Simulation summary

SCAN run on SnSi4CGe4 (space group Cm) finished: average DOS within approximately ±0.2 eV of the Fermi level = 0.070 states/eV per atom